Simulation summary

When Ca2InGa2GeSi2O12F (P2_1/m, no. 11) is calculated with r2SCAN, without spin-orbit coupling, over all directions, the effective mass of electrons is 0.44 m₀.